Calculated properties

(100) MgLaRhGe2 surface (I-4m2), 8.3 Å film by HSE -> density of states N(E) averaged over approximately E_F ± 0.2 eV 0.416 states/eV per atom
Ba4Mg4Ag4AlGa3 (R3m) by PET-OMAD-S (machine-learned potential) -> stiffness matrix element C44 7.33 GPa, highest Γ-point phonon frequency of the simulation cell 296.9 cm-1, formation energy referenced to the R3m phases of BaMgAgGa and BaMgAgAl 0.106 meV/atom, isotropic Poisson ratio (VRH) 0.312, longitudinal wave velocity of the polycrystalline aggregate 3.250 km s⁻¹, S-wave velocity of the polycrystalline material 1.700 km s⁻¹